First-principles data

HSE06 predicts that Bi2Th5S13 (R-3m) has a calculated band gap of 1.3 eV.
r²SCAN predicts that Ca4Cu3ThO12 (Im-3) has a volume of 13 Å³ per atom.